Relaxed structures from a DFT study of a vacancy of La in LaAlO3 (R-3c)

They can include metastable forms and reference structures, such as a clean host or a free molecule. Learned potentials proposed many of the starting structures, and made any amorphous part.

A periodic cell (Al32La31O96, charge -2, net moment 1 μB), relaxed in HSE06:
159
Lattice="0 0 -13.1112 0 -12.3987 4.3704 -10.7376 6.1994 4.3704" pbc="T T T"
O -0.124 -4.596 -9.901
O -2.82 0.059 -9.914
O -1.22 -7.075 -9.758
La -2.683 -4.647 -9.833
O -3.917 -2.406 -9.765
O -1.227 -2.126 -9.834
La -5.365 0.003 -9.832
O -6.58 2.213 -9.751
Al -2.689 -7.749 -8.735
Al -5.368 -3.096 -8.732
Al 0.001 -3.098 -8.733
O -4.124 -4.052 -7.672
O -1.455 -3.781 -7.732
La -2.694 -1.57 -7.662
O -4.16 0.869 -7.741
O -9.513 5.213 -7.673
La -2.686 -10.845 -7.643
O -1.458 -8.723 -7.647
O -2.549 -6.251 -7.595
La -5.354 -6.192 -7.629
La -0.017 -6.207 -7.633
O -5.222 -1.605 -7.567
O -6.836 0.561 -7.647
O -1.468 0.568 -7.622
O -7.907 3.032 -7.557
Al -0.002 -9.299 -6.551
Al -8.046 -4.643 -6.554
Al -5.373 -0.008 -6.555
Al -5.361 -9.294 -6.548
Al -2.686 -4.65 -6.508
O -1.188 -5.29 -5.555
O -2.813 -2.991 -5.599
O -3.895 -9.862 -5.474
La -8.022 -7.719 -5.454
O -5.517 -7.711 -5.526
O -0.116 -7.705 -5.547
O -4.001 -5.537 -5.512
O -6.63 -5.258 -5.477
La -0.028 -3.15 -5.463
La -10.733 -3.082 -5.452
O -8.191 -3.051 -5.532
O -9.269 -0.586 -5.484
O -3.902 -0.542 -5.468
La -8.053 1.554 -5.465
O -5.53 1.606 -5.545
O -1.212 -10.181 -5.371
La -2.677 -7.642 -5.395
O -9.295 -5.516 -5.399
La -5.306 -3.158 -5.403
O -6.582 -0.878 -5.382
O -9.275 3.787 -5.381
O -1.198 -0.896 -5.334
Al -2.689 -10.839 -4.371
Al -5.329 -6.169 -4.357
Al -0.039 -6.18 -4.355
Al -8.045 -1.551 -4.375
Al -2.738 -1.551 -4.403
O -6.83 -6.905 -3.364
O -9.515 -2.232 -3.365
O -4.17 -2.169 -3.356
O -6.828 2.427 -3.351
La -5.368 -9.297 -3.278
La -0.016 -9.271 -3.282
O -4.151 -7.188 -3.277
O -1.364 -7.017 -3.336
La -8.021 -4.649 -3.274
O -6.834 -2.486 -3.26
O -1.454 -2.516 -3.276
La -5.393 -0.01 -3.274
O -9.509 2.138 -3.272
O -4.127 2.105 -3.29
O -2.566 -9.367 -3.193
O -10.605 -4.71 -3.194
O -5.396 -4.689 -3.22
O -2.5 -0.099 -3.181
O -7.923 -0.039 -3.213
O -10.602 4.594 -3.195
Al -8.043 -7.748 -2.184
Al -2.678 -7.7 -2.199
Al -5.333 -3.123 -2.201
Al -2.679 1.538 -2.178
Al -8.059 1.556 -2.183
Al -10.732 6.19 -2.178
O -0.128 -10.808 -1.156
La -0.082 -6.174 -1.152
O -8.211 -6.141 -1.183
La -5.28 -6.14 -1.161
O -5.509 -1.49 -1.165
O -0.177 -1.486 -1.221
O -8.201 3.153 -1.164
La -2.673 -10.807 -1.102
O -1.237 -8.371 -1.08
O -6.592 -8.305 -1.084
La -10.729 -6.184 -1.093
O -9.281 -3.677 -1.094
La -2.715 -1.6 -1.092
La -8.052 -1.547 -1.093
O -6.596 0.973 -1.093
O -3.918 -8.634 -1.029
O -2.794 -6.234 -1.043
O -6.614 -3.954 -1.007
O -1.183 -3.933 -0.955
O -3.986 -3.674 -1.002
O -9.273 0.683 -1.019
O -3.905 0.673 -1.02
Al -5.369 -9.29 -0.008
Al -8.052 -4.651 -0.005
Al -2.684 -4.651 -0.048
Al -5.361 -0.002 -0.002
Al -0.011 0 -0.007
Al -8.066 4.649 -0.008
O -1.447 -9.998 1.027
O -9.515 -5.339 1.007
O -4.14 -5.332 1.039
O -6.811 -0.68 1.027
O -1.46 -0.685 1.008
O -9.573 3.986 0.995
La -8.05 -7.748 1.087
La -2.686 -7.733 1.074
O -6.827 -5.624 1.093
O -1.449 -5.597 1.119
La -5.367 -3.119 1.077
La -0.013 -3.118 1.106
O -9.475 -0.961 1.077
O -4.133 -0.966 1.089
La -8.05 1.524 1.089
O -6.852 3.678 1.107
O -5.215 -7.818 1.181
O -7.915 -3.156 1.178
O -2.548 -3.15 1.175
O -10.533 1.505 1.169
O -5.223 1.501 1.165
Al -5.366 -6.203 2.18
Al -8.058 -1.543 2.189
Al -2.684 -1.548 2.178
Al -10.712 3.053 2.218
O -2.834 -9.251 3.209
O -5.516 -4.595 3.204
O -8.205 0.06 3.198
O -1.227 -11.406 3.291
La -5.36 -9.284 3.278
O -6.594 -7.081 3.347
O -9.264 -6.766 3.263
O -3.913 -6.779 3.277
La -8.04 -4.637 3.267
O -9.283 -2.42 3.348
O -6.609 -2.121 3.296
O -9.254 2.548 3.281
Al -10.736 -3.09 4.368
Al -8.058 1.543 4.37
O -4.164 -8.425 5.374
O -6.824 -3.786 5.388
O -9.518 0.875 5.38
O -7.935 -6.251 5.527
La -10.709 -6.149 5.463
O -9.494 -4.043 5.464
O -10.606 -1.603 5.537
La -8.06 -1.561 5.463
Al -10.735 0.002 6.547

A periodic cell (Al32La31O96, charge -1, net moment 2 μB), relaxed in HSE06:
159
Lattice="0 0 -13.1112 0 -12.3987 4.3704 -10.7376 6.1994 4.3704" pbc="T T T"
Al -5.367 3.1 -10.922
O -1.223 -2.168 -9.869
O -1.223 -7.134 -9.799
O -0.136 -4.651 -9.833
O -3.911 -2.48 -9.805
La -5.362 -0.007 -9.826
O -2.848 -0.002 -9.83
O -6.587 2.159 -9.796
Al -5.365 -3.092 -8.732
Al 0.001 -3.102 -8.735
O -2.535 -6.202 -7.66
La -0.022 -6.19 -7.655
O -1.456 -3.735 -7.7
La -2.686 -1.57 -7.659
O -5.189 -1.531 -7.659
O -4.137 0.968 -7.67
O -1.467 -8.683 -7.607
La -5.364 -6.183 -7.637
O -4.135 -4.017 -7.633
La -8.051 -1.556 -7.641
O -6.83 0.602 -7.623
O -1.461 0.626 -7.592
O -7.895 3.079 -7.627
La -5.393 3.104 -7.649
O -9.527 5.243 -7.641
Al -5.371 -0.003 -6.552
Al -0.012 -9.303 -6.543
Al -8.046 -4.643 -6.548
Al -2.684 -4.649 -6.505
O -1.176 -5.31 -5.572
O -2.818 -3.025 -5.551
O -3.897 -9.912 -5.505
O -5.522 -7.763 -5.456
La -8.025 -7.726 -5.452
La -2.725 -7.689 -5.464
O -3.99 -5.592 -5.535
O -6.62 -5.297 -5.512
La -0.034 -3.131 -5.46
O -9.272 -0.632 -5.512
O -3.905 -0.577 -5.489
La -8.058 1.549 -5.463
O -5.563 1.548 -5.462
La -10.73 6.188 -5.481
O -1.214 -10.27 -5.435
O -0.205 -7.769 -5.4
O -9.288 -5.588 -5.443
La -5.301 -3.167 -5.401
La -10.729 -3.091 -5.445
O -8.222 -3.112 -5.436
O -6.582 -0.958 -5.437
O -1.204 -0.932 -5.382
O -9.272 3.729 -5.415
Al -2.68 -10.836 -4.377
Al -5.328 -6.173 -4.354
Al -2.736 -1.558 -4.403
Al -8.045 -1.55 -4.37
Al -5.371 3.101 -4.375
O -2.481 -9.246 -3.308
O -6.84 -6.854 -3.333
O -1.455 -6.813 -3.299
O -10.577 -4.65 -3.279
La -8.019 -4.651 -3.278
O -5.388 -4.65 -3.278
O -1.455 -2.487 -3.256
O -9.527 -2.144 -3.284
O -4.164 -2.133 -3.32
O -7.895 0.02 -3.301
La -5.393 -0.007 -3.278
O -4.137 2.13 -3.255
O -6.83 2.496 -3.303
O -10.597 4.643 -3.268
O -4.164 -7.167 -3.235
O -6.84 -2.447 -3.222
O -2.481 -0.054 -3.25
O -9.515 2.171 -3.236
Al -8.045 -7.752 -2.185
Al -2.736 -7.744 -2.152
Al -5.328 -3.128 -2.202
Al -2.68 1.535 -2.179
Al -8.054 1.553 -2.186
Al -10.731 6.181 -2.176
O -1.204 -8.37 -1.175
La -5.302 -6.134 -1.155
O -0.205 -1.533 -1.155
La -2.665 -10.85 -1.093
O -0.131 -10.85 -1.092
O -3.905 -8.725 -1.067
O -6.582 -8.344 -1.119
O -8.221 -6.191 -1.118
La -0.034 -6.171 -1.095
O -9.288 -3.715 -1.114
La -8.025 -1.575 -1.104
La -2.726 -1.613 -1.092
O -5.522 -1.539 -1.098
O -9.254 0.59 -1.067
O -3.897 0.61 -1.051
O -6.586 0.938 -1.131
O -8.225 3.089 -1.081
O -2.819 -6.277 -1.004
O -6.62 -4.005 -1.044
O -1.176 -3.992 -0.984
O -3.99 -3.71 -1.022
Al -2.684 -4.653 -0.051
Al -8.047 -4.658 -0.008
Al -10.717 0.049 -0.031
Al -5.367 -0.002 -0.005
Al -0.012 0.002 -0.013
Al -8.067 4.646 -0.01
O -1.461 -9.926 1.037
O -9.506 -5.296 1.047
O -6.851 -0.624 1.049
O -9.569 4.042 1.042
O -5.189 -7.769 1.102
La -8.051 -7.745 1.085
La -2.687 -7.731 1.104
O -6.826 -5.588 1.119
O -1.456 -5.566 1.145
O -4.135 -5.283 1.078
La -10.701 -3.159 1.085
O -7.918 -3.107 1.108
La -5.364 -3.118 1.081
O -2.535 -3.098 1.103
La -0.022 -3.111 1.099
O -9.57 -0.944 1.143
O -4.155 -0.931 1.129
O -1.467 -0.617 1.052
O -10.521 1.549 1.092
La -8.035 1.549 1.093
O -5.221 1.549 1.092
La -2.69 1.549 1.092
O -6.851 3.722 1.136
Al -5.365 -6.209 2.177
Al 0.001 -6.2 2.179
Al -2.691 -1.552 2.181
Al -8.067 -1.548 2.195
Al -10.717 3.048 2.216
O -1.214 -11.431 3.249
O -9.264 -6.814 3.231
O -3.911 -6.823 3.249
La -5.362 -9.295 3.27
O -2.848 -9.3 3.276
O -6.598 -7.146 3.297
La -8.032 -4.651 3.278
O -5.534 -4.651 3.279
La -2.687 -4.651 3.278
O -9.264 -2.488 3.324
O -6.598 -2.157 3.257
O -8.225 0.008 3.267
O -9.254 2.506 3.251
Al -2.691 -7.75 4.374
Al -10.731 -3.084 4.361
Al -8.054 1.545 4.371
O -4.155 -8.369 5.427
O -7.918 -6.193 5.446
O -6.826 -3.713 5.438
O -9.515 0.927 5.421
La -10.701 -6.142 5.471
O -9.506 -4.004 5.508
O -10.597 -1.545 5.452

A periodic cell (Al32La31O96, net moment 3 μB), relaxed in HSE06:
159
Lattice="0 0 -13.1112 0 -12.3987 4.3704 -10.7376 6.1994 4.3704" pbc="T T T"
O -1.432 -0.599 -12.019
O -0.213 -4.644 -9.83
O -1.247 -2.166 -9.841
O -2.861 -0.001 -9.832
La -0.01 0 -9.834
Al -2.683 1.542 -8.736
Al -8.051 1.557 -8.736
O -1.439 -8.683 -7.668
La -8.04 -1.533 -7.659
O -5.204 -1.548 -7.663
La -2.709 -1.545 -7.659
O -6.798 0.63 -7.661
O -4.114 0.921 -7.662
La -5.365 3.079 -7.659
O -2.523 -6.198 -7.65
La -0.075 -6.199 -7.648
O -4.128 -4.026 -7.634
O -1.438 -3.714 -7.628
O -1.432 0.601 -7.647
O -9.481 0.938 -7.635
O -7.861 3.113 -7.65
O -9.491 5.265 -7.648
Al 0.001 -0.001 -6.554
Al -2.707 -4.649 -6.54
Al -10.73 0.017 -6.54
Al -5.371 0 -6.501
O -1.247 -10.234 -5.457
O -3.936 -9.913 -5.464
La -2.695 -7.764 -5.463
O -0.213 -7.756 -5.465
O -5.558 -7.745 -5.469
O -3.929 -5.611 -5.461
O -1.259 -5.276 -5.464
O -6.612 -5.249 -5.466
O -8.271 -3.114 -5.46
La -0.01 -3.113 -5.463
La -5.388 -3.048 -5.464
O -6.693 -0.955 -5.549
O -1.225 -0.955 -5.461
O -3.883 -0.668 -5.55
La -8.002 1.539 -5.464
La -2.724 1.509 -5.464
O -5.536 1.622 -5.548
O -9.296 3.698 -5.466
O -2.892 -3.119 -5.409
O -9.311 -0.588 -5.411
Al -5.368 -6.186 -4.377
Al -8.02 -1.591 -4.401
Al -2.669 -1.498 -4.401
Al -10.731 3.091 -4.377
Al -5.425 3.09 -4.401
O -2.506 -9.308 -3.266
La -0.001 -9.301 -3.278
O -4.121 -7.134 -3.257
O -6.799 -6.788 -3.274
O -1.427 -6.832 -3.278
La -8.065 -4.666 -3.278
La -2.65 -4.713 -3.278
O -10.537 -4.629 -3.283
O -5.147 -4.605 -3.296
O -6.829 -2.524 -3.277
O -1.496 -2.496 -3.259
O -4.121 -2.165 -3.278
O -9.473 -2.107 -3.261
O -7.873 0 -3.278
O -2.457 0.002 -3.28
O -9.473 2.11 -3.294
O -4.121 2.167 -3.277
O -6.829 2.525 -3.278
O -10.537 4.631 -3.275
Al -2.677 -7.767 -2.17
Al -8.057 -7.745 -2.183
Al -10.731 -3.09 -2.179
Al -5.425 -3.089 -2.155
Al -0.015 -3.096 -2.179
Al -2.669 1.499 -2.155
Al -8.02 1.591 -2.155
O -0.205 -10.85 -1.094
O -6.618 -8.331 -1.092
O -1.234 -8.345 -1.091
O -8.261 -6.2 -1.092
La -5.355 -6.199 -1.093
O -2.858 -6.2 -1.092
O -6.618 -4.069 -1.095
O -1.233 -4.055 -1.095
O -9.296 -3.699 -1.092
O -3.909 -3.706 -1.148
O -0.205 -1.55 -1.089
La -8.002 -1.538 -1.092
La -2.724 -1.508 -1.092
O -9.311 0.587 -1.146
La -5.389 3.047 -1.092
O -8.271 3.113 -1.094
O -3.91 -8.693 -1.04
O -5.537 -1.623 -1.006
O -3.883 0.667 -1.007
O -6.693 0.954 -1.007
Al -5.371 0 -0.055
Al -0.015 -9.302 -0.006
Al -8.056 -4.653 -0.002
Al -2.677 -4.632 -0.016
Al -10.73 -0.017 -0.016
Al -8.059 4.652 -0.002
O -1.495 -9.9 1.076
O -5.147 -7.792 1.109
La -8.065 -7.733 1.092
La -2.65 -7.685 1.092
O -6.799 -5.61 1.089
O -1.427 -5.565 1.094
O -9.491 -5.263 1.093
O -4.122 -5.263 1.072
O -7.861 -3.111 1.091
La -5.365 -3.078 1.103
O -2.506 -3.089 1.078
La -0.001 -3.097 1.092
O -9.48 -0.935 1.08
O -4.114 -0.919 1.107
O -6.797 -0.628 1.107
O -10.555 1.55 1.071
La -8.04 1.534 1.103
La -2.709 1.545 1.103
O -5.204 1.55 1.106
O -6.822 3.712 1.093
O -9.517 4.042 1.088
Al -5.368 -6.212 2.191
Al -8.051 -1.557 2.18
Al -2.683 -1.542 2.18
Al -5.38 3.099 2.18
O -2.892 -9.281 3.225
O -1.225 -11.445 3.275
La -0.01 -9.285 3.278
O -6.612 -7.151 3.28
O -1.258 -7.124 3.277
O -9.295 -6.797 3.277
O -3.928 -6.788 3.274
O -5.558 -4.655 3.285
La -8.052 -4.643 3.278
La -2.695 -4.634 3.278
O -9.309 -2.49 3.271
O -3.936 -2.486 3.277
O -6.626 -2.174 3.277
La -10.723 0 3.277
O -8.241 -0.001 3.279
La -5.371 0 3.278
O -6.626 2.173 3.278
O -9.308 2.489 3.283
La -8.052 4.643 3.278
Al -2.707 -7.749 4.355
Al -5.38 -3.099 4.375
O -4.128 -8.371 5.449
La -10.721 -6.199 5.463
O -7.871 -6.198 5.462
La -5.374 -6.199 5.463
O -9.516 -4.04 5.468
O -6.822 -3.711 5.463
O -10.555 -1.548 5.481
Al -8.058 -4.652 6.557
O -9.295 -5.603 7.648
Al -10.736 -6.198 8.739

A periodic cell (Al32La31O96, charge +2, net moment 5 μB), relaxed in HSE06:
159
Lattice="0 0 -13.1112 0 -12.3987 4.3704 -10.7376 6.1994 4.3704" pbc="T T T"
Al -0.013 -6.191 -10.919
Al -2.658 -1.587 -10.896
Al -5.358 3.083 -10.92
O -2.819 0.079 -9.964
O -0.123 -4.582 -9.915
O -1.229 -7.05 -9.756
La -2.675 -4.579 -9.85
O -1.209 -2.117 -9.828
O -6.593 2.229 -9.755
O -3.875 -2.34 -9.685
Al -5.365 -3.026 -8.754
Al -2.699 1.55 -8.756
Al -2.677 -7.717 -8.747
O -4.166 -4.098 -7.711
O -1.455 -3.783 -7.733
O -1.445 0.594 -7.666
O -4.147 0.844 -7.744
La -10.717 3.098 -7.655
La -5.376 3.076 -7.657
La -2.647 -10.782 -7.648
O -1.437 -8.683 -7.647
O -2.563 -6.25 -7.568
La -5.382 -6.246 -7.566
La -0.001 -6.2 -7.648
La -2.683 -1.539 -7.628
O -6.84 0.578 -7.63
O -7.936 3.04 -7.569
O -9.516 5.254 -7.636
O -5.262 -1.614 -7.537
Al -2.684 -4.65 -6.572
Al -5.375 -0.005 -6.551
Al -8.047 4.646 -6.556
O -2.831 -3.046 -5.574
La -0.008 -12.385 -5.47
O -3.903 -9.862 -5.467
O -5.494 -7.699 -5.539
La -2.673 -7.728 -5.464
O -0.122 -7.689 -5.538
O -6.613 -5.253 -5.463
O -1.239 -5.24 -5.461
La -10.727 -3.078 -5.462
O -8.16 -3.056 -5.535
La -5.372 -3.103 -5.463
La -0.001 -3.098 -5.462
O -9.288 -0.593 -5.466
O -3.914 -0.58 -5.464
La -2.69 1.542 -5.463
La -8.053 1.551 -5.464
O -5.495 1.601 -5.541
O -1.212 -10.143 -5.381
O -9.29 -5.507 -5.385
O -3.936 -5.495 -5.389
O -1.235 -0.858 -5.383
O -9.267 3.811 -5.372
O -6.592 -0.875 -5.35
Al -5.38 -6.204 -4.359
Al -2.687 -1.557 -4.375
Al -8.056 -1.549 -4.353
Al -10.732 3.107 -4.369
O -6.831 -6.907 -3.364
La -8.089 -4.684 -3.359
O -4.139 -2.262 -3.389
O -9.504 -2.243 -3.358
O -6.821 2.43 -3.36
La -0.093 -9.295 -3.263
O -4.139 -7.154 -3.269
O -1.446 -6.904 -3.341
La -2.688 -4.664 -3.287
O -1.452 -2.532 -3.293
La -5.362 0.008 -3.297
La -0.019 -0.017 -3.268
O -4.135 2.148 -3.257
O -9.498 2.15 -3.276
La -8.078 4.609 -3.278
O -2.573 -9.358 -3.199
O -10.606 -4.694 -3.185
O -5.289 -4.715 -3.172
O -6.838 -2.556 -3.212
O -7.921 -0.051 -3.194
O -2.569 -0.067 -3.183
O -10.595 4.609 -3.196
Al 0 -12.397 -2.177
Al -2.698 -7.752 -2.176
Al -10.716 -3.076 -2.178
Al -5.308 -3.058 -2.172
Al -0.003 -3.106 -2.189
Al -2.679 1.538 -2.169
Al -8.051 1.559 -2.186
O -0.135 -10.801 -1.169
O -8.138 -6.119 -1.176
O -3.89 -3.734 -1.159
O -0.141 -1.496 -1.169
O -5.458 -1.425 -1.24
O -8.173 3.179 -1.182
O -1.244 -8.353 -1.093
O -6.593 -8.331 -1.102
La -5.347 -6.221 -1.135
O -2.832 -6.161 -1.134
La -0.002 -6.201 -1.092
O -9.225 -3.667 -1.062
La -2.707 -1.565 -1.078
La -7.999 -1.505 -1.076
O -6.598 0.995 -1.099
O -3.918 -8.616 -1.014
O -1.216 -3.975 -1.029
O -6.609 -3.904 -0.998
O -9.276 0.702 -1.009
O -3.891 0.698 -0.961
Al -5.37 -9.297 -0.008
Al -8.068 -4.699 0.011
Al -2.668 -4.584 -0.027
Al -10.726 -0.006 -0.006
Al -5.416 0.006 -0.029
Al -0.022 0.002 -0.005
Al -8.061 4.655 0.001
O -1.452 -10.005 1.014
O -9.487 -5.307 1.036
O -4.121 -5.323 1.037
O -1.496 -0.663 1.007
O -6.842 -0.61 1.027
O -9.509 3.948 1.012
O -5.226 -7.768 1.148
La -2.636 -7.826 1.079
O -6.789 -5.556 1.094
O -1.521 -5.617 1.107
O -7.921 -3.129 1.148
O -9.476 -1.025 1.081
O -4.122 -0.937 1.094
La -8.067 1.568 1.1
O -6.802 3.686 1.083
O -2.479 -3.129 1.157
O -10.596 1.467 1.178
O -5.197 1.474 1.178
Al -5.407 -6.236 2.175
Al -8.007 -1.502 2.213
O -2.809 -9.22 3.198
O -3.932 -6.723 3.245
O -5.446 -4.576 3.185
O -8.204 0.059 3.216
O -1.221 -11.411 3.279
La -5.355 -9.297 3.286
O -9.288 -6.775 3.285
La -8.085 -4.64 3.321
O -9.29 -2.433 3.32
O -6.659 -2.136 3.343
La -5.373 -0.027 3.264
O -9.284 2.518 3.277
La -8.06 4.64 3.278
O -6.599 -7.007 3.364
Al -10.736 -3.112 4.362
Al -8.06 1.545 4.375
O -4.134 -8.43 5.369
O -6.811 -3.837 5.357
O -9.542 0.858 5.378
O -7.938 -6.268 5.549
O -9.498 -4.06 5.457
O -10.628 -1.603 5.526
La -8.066 -1.559 5.473
Al -8.054 -4.66 6.545

A periodic cell (Al32La31O96, charge +1, net moment 4 μB), relaxed in HSE06:
159
Lattice="0 0 -13.1112 0 -12.3987 4.3704 -10.7376 6.1994 4.3704" pbc="T T T"
Al -2.657 -1.585 -10.895
Al -5.366 3.082 -10.917
O -0.18 -4.617 -9.871
O -2.86 0.062 -9.93
O -1.244 -7.109 -9.822
La -2.681 -4.58 -9.843
O -1.213 -2.12 -9.825
O -6.612 2.187 -9.809
La -8.069 4.658 -9.817
O -3.875 -2.368 -9.712
Al -2.673 -7.72 -8.751
Al -5.36 -3.022 -8.752
Al -2.701 1.557 -8.757
La -2.644 -10.784 -7.65
O -1.416 -8.682 -7.674
O -4.152 -4.103 -7.732
O -1.447 -3.724 -7.685
O -6.813 0.59 -7.665
O -1.42 0.609 -7.684
O -4.12 0.88 -7.692
La -5.385 -6.243 -7.559
O -2.498 -6.223 -7.614
La -8.051 -1.558 -7.639
O -5.212 -1.591 -7.563
La -2.682 -1.53 -7.629
La -10.715 3.101 -7.649
O -7.878 3.073 -7.608
La -5.37 3.092 -7.645
O -9.51 5.246 -7.649
Al -2.681 -4.651 -6.573
Al -5.375 0.004 -6.555
Al -8.049 4.648 -6.547
La 0 -12.369 -5.464
O -5.55 -7.719 -5.501
La -2.676 -7.734 -5.46
O -0.181 -7.702 -5.515
O -3.939 -5.556 -5.455
O -6.622 -5.251 -5.453
O -1.246 -5.232 -5.453
La -10.715 -3.088 -5.46
O -8.204 -3.065 -5.524
O -2.884 -3.071 -5.539
La -8.048 1.545 -5.463
La -2.693 1.543 -5.458
O -5.537 1.591 -5.52
O -1.258 -10.168 -5.436
O -3.934 -9.868 -5.446
O -9.307 -5.542 -5.432
La -5.381 -3.092 -5.433
O -6.625 -0.876 -5.431
O -1.249 -0.904 -5.44
O -9.312 -0.599 -5.447
O -3.935 -0.584 -5.439
O -9.279 3.731 -5.428
Al -5.377 -6.197 -4.359
Al -2.686 -1.557 -4.369
Al -8.047 -1.54 -4.367
Al -10.73 3.107 -4.372
La -0.076 -9.297 -3.279
O -4.126 -7.146 -3.282
O -1.435 -6.858 -3.299
O -6.82 -6.837 -3.299
O -5.205 -4.676 -3.257
La -2.701 -4.652 -3.288
La -8.043 -4.631 -3.282
O -6.786 -2.487 -3.313
O -1.431 -2.526 -3.31
O -9.471 -2.211 -3.3
O -4.111 -2.217 -3.315
La -10.728 -0.003 -3.276
La -5.368 -0.022 -3.29
La -0.009 -0.013 -3.265
O -4.123 2.134 -3.273
O -9.496 2.156 -3.28
O -6.808 2.469 -3.315
La -8.069 4.624 -3.291
O -2.537 -9.33 -3.233
O -10.567 -4.675 -3.211
O -7.886 -0.018 -3.234
O -2.509 -0.041 -3.218
O -10.543 4.648 -3.244
Al -2.7 -7.748 -2.174
Al -10.723 -3.08 -2.173
Al -2.68 1.536 -2.169
Al -8.052 1.556 -2.185
Al -5.369 -3.098 -2.125
O -6.692 -4.027 -1.169
O -3.889 -3.755 -1.156
O -5.522 -1.456 -1.206
O -0.182 -10.829 -1.128
O -3.917 -8.668 -1.053
O -1.249 -8.357 -1.084
O -6.599 -8.322 -1.081
O -8.242 -6.191 -1.102
O -2.863 -6.186 -1.099
La -0.007 -6.202 -1.099
La -5.374 -6.142 -1.117
O -1.223 -4.01 -1.067
La -7.999 -1.555 -1.086
La -2.721 -1.587 -1.092
O -0.184 -1.514 -1.141
O -9.287 0.655 -1.056
O -6.61 0.988 -1.085
La -10.735 3.103 -1.093
O -8.215 3.15 -1.143
La -5.36 3.093 -1.087
O -9.311 -3.673 -1.022
O -3.905 0.642 -1.008
Al -5.366 -9.293 -0.007
Al -8.008 -4.676 -0.029
Al -2.665 -4.592 -0.031
Al -10.725 -0.004 -0.007
Al -5.422 -0.006 -0.03
Al -0.015 0.007 -0.002
Al -8.055 4.651 0.005
O -1.491 -0.627 1.044
O -1.434 -9.958 1.064
O -5.167 -7.764 1.134
La -2.636 -7.82 1.077
O -6.78 -5.599 1.1
O -1.497 -5.611 1.092
O -4.103 -5.306 1.073
O -9.447 -5.237 1.105
O -7.867 -3.114 1.124
O -2.455 -3.115 1.132
O -9.468 -1.012 1.064
O -4.114 -0.94 1.083
O -6.828 -0.589 1.07
O -10.55 1.496 1.145
O -5.158 1.49 1.145
La -8.066 1.567 1.095
O -6.786 3.685 1.072
O -9.491 3.987 1.06
Al -5.403 -6.25 2.177
Al -10.728 -6.19 2.193
Al -0.012 -6.194 2.19
Al -8.009 -1.504 2.212
Al -10.736 3.096 2.183
O -2.867 -9.248 3.231
O -5.467 -4.594 3.204
O -8.253 0.036 3.244
O -1.234 -11.407 3.297
O -6.603 -7.059 3.336
O -9.299 -6.783 3.301
O -3.941 -6.728 3.266
La -8.074 -4.649 3.299
O -9.295 -2.486 3.254
La -5.371 -0.022 3.266
O -9.295 2.519 3.294
O -6.665 -2.125 3.364
Al -10.731 -3.113 4.357
Al -8.055 1.551 4.37
O -4.115 -8.39 5.426
O -9.482 -4.056 5.438
O -6.794 -3.801 5.392
O -9.515 0.906 5.433
O -7.893 -6.249 5.523
O -10.568 -1.575 5.478
Al -8.052 -4.658 6.551
